Calculated properties

HSE06 ΔSCF on r²SCAN+rVV10 geometries predicts that an O atom (in C10H14IrO4; bonded to C and Ir; O-C 1.28 Å, O-Ir 1.99 Å; one of 2 alike) of the adsorbed product of the step O-H* + Ir(acac)3 → O-Ir(acac)2* + Hacac on hydroxylated α-Al2O3(0001), with 15.3 bridging OH per nm² (coverage 0.73 per nm²) (remark: not checked against measurements; the product may have lower forms) has a core-level O 1s binding-energy shift (relative to O bonded to C and Ir in gaseous Ir(acac)3) of -0.54 eV.

HSE06 ΔSCF predicts that an O atom (bonded to 2 Si at 1.60 to 1.61 Å with an angle of 140°; 5.9 Å into the amorphous SiO2 from the interface) in a stack of SiO₂ on (11̄00) GaN (remark: atoms' shifts narrowly missed their lab check; one small model of the interface) has a core-level O 1s binding-energy shift (relative to the mean line inside the amorphous SiO2) of 0.02 eV.

HSE06 ΔSCF on r²SCAN geometries gives an O atom (neighbours Ga at 1.83 Å (which has 4 O), Ga at 1.88 Å (4 O), Ga at 2.01 Å (5 O)) in amorphous Ga2O3 (defect-free, quenched sample 4) (remark: not checked against measurements; a learned potential made the glass) a core-level O 1s binding-energy shift (relative to its element's mean in the defect-free film) of 0.38 eV.

HSE06 ΔSCF on r²SCAN geometries predicts that an O atom (neighbours Ga at 1.85 Å (which has 4 O), Zn at 2.03 Å (4 O), In at 2.12 Å (5 O); 3.22 Å from the defect) at an O vacancy (charge 0; the missing O was bonded to 3 In; nearest metals In at 1.3 Å, In at 2.2 Å, In at 3.0 Å, Zn at 3.3 Å and In at 3.3 Å) in amorphous phase of In-Ga-Zn-O with 5:1:6 cation stoichiometry (remark: not checked against measurements; a learned potential made the glass; includes a lasting rearrangement of the glass) has a core-level O 1s binding-energy shift (relative to its element's mean in the defect-free film) of -0.10 eV.

LAK ΔSCF on r²SCAN geometries predicts that an O atom (neighbours Zn at 2.02 Å (which has 4 O), In at 2.10 Å (5 O), In at 2.17 Å (5 O), Zn at 2.39 Å (5 O)) in amorphous In-Ga-Zn oxide (In:Ga:Zn = 3:1:2) (defect-free, quenched sample 5) (remark: not checked against measurements; a learned potential made the glass) has a core-level O 1s binding-energy shift (relative to its element's mean in the defect-free film) of -0.61 eV.

r²SCAN ΔSCF predicts that an O atom (bonded to 2 Si at 1.61 to 1.62 Å with an angle of 169°; 4.9 Å into the amorphous SiO2 from the electrode's outer plane) in a stack of amorphous SiO2 between Pt(111) electrodes (remark: atoms' shifts narrowly missed their lab check; one small model of the interface; the stack has a lower, rebuilt form; the shift's zero is unsure by a few tenths of an eV) has a core-level O 1s binding-energy shift (relative to the mean line 3 to 5.5 Å from the metal in the amorphous SiO2) of 0.24 eV.

HSE06 ΔSCF on r²SCAN geometries gives an O atom (neighbours Ga at 1.87 Å (which has 3 O), Zn at 2.04 Å (4 O), In at 2.18 Å (5 O), In at 2.29 Å (6 O); 3.25 Å from the defect) at an O vacancy (charge 0; the missing O was bonded to 1 In and 2 Ga; nearest metals Ga at 1.7 Å, In at 2.0 Å, Ga at 2.1 Å, Ga at 3.0 Å and Zn at 3.3 Å) in InGaZnO₄ quenched into the amorphous state at 270 K ps⁻¹ (remark: not checked against measurements; a learned potential made the glass) a core-level O 1s binding-energy shift (relative to its element's mean in the defect-free film) of -0.53 eV.

LAK ΔSCF on r²SCAN geometries predicts that an O atom (neighbours Ga at 1.83 Å (which has 4 O), Zn at 2.16 Å (5 O), Zn at 2.18 Å (5 O), In at 2.19 Å (5 O); 3.35 Å from the defect) at an O vacancy (charge +2; the missing O was bonded to 2 In and 2 Zn; nearest metals Zn at 1.7 Å, In at 2.6 Å, Ga at 3.0 Å, Zn at 3.1 Å and Zn at 3.2 Å) in amorphous phase of In-Ga-Zn-O with 1:1:2 cation stoichiometry (remark: not checked against measurements; a learned potential made the glass; includes a lasting rearrangement of the glass; without the cell's charged background, about 0.2 eV higher per unit of positive charge) has a core-level O 1s binding-energy shift (relative to its element's mean in the defect-free film) of 0.56 eV.

PBEsol ΔSCF on r²SCAN+rVV10 geometries gives an O atom (in ClMoO2; bonded to Mo, and to Al of the surface) of the adsorbed product of the step MoO2Cl2 → MoO2Cl* + Cl* on bare AlN(101̄0) surface (adsorbed at an areal density of 1.08/nm²) (remark: not checked against measurements; the product may have lower forms) a core-level O 1s binding-energy shift (relative to O bonded to Mo in gaseous MoO2Cl2) of -2.68 eV.

r²SCAN ΔSCF on r²SCAN+rVV10 geometries predicts that an O atom (bonded to H and C, and to Zr of the surface; donating an H bond to O) of intact adsorbed hexafluoroacetylacetone (enol) on hydroxylated monoclinic ZrO2(-111), with 4.5 bridging OH per nm² (coverage 0.75 per nm²) (remark: not checked against measurements; at best metastable, as a reacted form is lower; a bond of the surface opens) has a core-level O 1s binding-energy shift (relative to O bonded to H and C in gaseous Hhfac) of -2.33 eV, an initial-state part of the O 1s shift (relative to O bonded to H and C in gaseous Hhfac) of -1.04 eV and a final-state (screening) part of the O 1s shift (relative to O bonded to H and C in gaseous Hhfac) of -1.29 eV.

HSE06 ΔSCF predicts that an O atom (bonded to 1 Zr at 1.89 Å and 1 Hf at 1.94 Å with an angle of 124°; 5.1 Å from the defect's centre; 0.1 Å into the orthorhombic Hf0.5Zr0.5O2 from the interface) at an O vacancy (charge 0; 0.7 Å into the amorphous SiO2 from the interface) in a stack of orthorhombic Hf0.5Zr0.5O2(100) on amorphous SiO2 (remark: atoms' shifts narrowly missed their lab check; one small model of the interface; the alloy is an ordered stand-in; atoms move off their sites; not converged with the cell's size) has a core-level O 1s binding-energy shift (relative to the mean line inside the orthorhombic Hf0.5Zr0.5O2 without the defect) of -1.07 eV.

r²SCAN ΔSCF on HSE06 geometries gives an O atom (bonded to 2 Si at 1.59 to 1.60 Å with an angle of 142°; 5.5 Å into the amorphous SiO2 from the interface) in a stack of amorphous SiO2 on rutile SnO2(101) (remark: atoms' shifts narrowly missed their lab check; one small model of the interface; includes this model's interface dipole) a core-level O 1s binding-energy shift (relative to the mean line inside the rutile SnO2) of 0.95 eV.